First-principles data

compound & case & method & remark & result \\
\hline
neutral aqueous hydrolysis of Si(OH)3-F at the Si–F bond & 1 further explicit water, in pure water, associative path & ωB97M-V/SMD//B3LYP-D4 & this method missed its lab check; in ωB97M-V/SMD it lies below a neighboring minimum, so is no barrier from that side & Gibbs free energy change at 25 °C from the separated reactants to transition state 1 (Si-O bond-forming step) 34.2 kJ/mol \\
Si(OH)3-H + H3O⁺(aq) (acid hydrolysis, Si–H cleavage) & 3 further explicit waters, etchant at 1 mol/L, associative path & r2SCAN-D4/SMD//B3LYP-D4 & this method missed its lab check; in ωB97M-V/SMD it lies below a neighboring minimum, so is no barrier from that side; probably too high, as the hydronium must stay beside the bond & activation free energy ΔG‡ from the isolated reactants to TS1 at 25 °C (H transfer with formation of the Si-O bond) 55.7 kJ/mol \\
aqueous-phase Al–N bond scission by HF + H3O⁺ in the AlN model cluster Al(OH)2(H2O)-NHAl(OH)2(H2O) & 3 further explicit waters, etchant at 1 mol/L, its parts already together, a path on which the metal first binds the new group & r2SCAN-D4/SMD//B3LYP-D4 & this method missed its lab check; includes the metal's uptake of water; the metal may hold too few waters; forms with a further bridge, which can be much lower, were left out & Gibbs free energy change at 25 °C from the separated reactants to transition state 1 (Al-F bond-forming step) -48.1 kJ/mol; Gibbs free energy change from the separated reactants to the product complex at 25 °C -150.3 kJ/mol \\
Si-H bond cleavage in SiH(SiH3)F-H (Si cluster model) by aqueous F⁻ & 3 further explicit waters, etchant at 1 mol/L, associative path & DLPNO-CCSD(T)/CBS//B3LYP-D4 plus ωB97M-V/SMD solvation & this method missed its lab check; no saddle was found, so a constrained structure stands in for it & Gibbs free energy change at 25 °C from the separated reactants to transition state 1 (Si-F bond-forming step) 33.0 kJ/mol \\